{"compound": "V₆GeAs", "space_group": "Pm-3, #200", "method": "HSE", "remark": "doubtful: it includes the strain energy of another functional's geometry", "mixing energy relative to V₃Ge and V₃As in the Pm-3n structure [meV atom⁻¹]": -9.844}